MgFe47Ge16 [I4/mmm] by r²SCAN, under hydrostatic pressure => bulk modulus under hydrostatic pressure 158 GPa
CaZrGe2O7 [C2] by r²SCAN, under hydrostatic pressure => bulk modulus under hydrostatic pressure 125 GPa